Calculated properties

[DD-RSH-CAM] ordered inverse spinel Zn2SnO4 (space group P4_122), K-on-Sn substitution (K_Sn) (remark: this charge state isn't settled): minimum K–O interatomic distance in charge state -1 = 2.36 Å, Δr(K) from the lattice site, q = -1 = 0.22 Å, minimum K–O interatomic distance in charge state -2 = 2.36 Å, Δr(K) from the lattice site, q = -2 = 0.19 Å, minimum K–O interatomic distance in charge state -3 = 2.40 Å, Δr(K) from the lattice site, q = -3 = 0.14 Å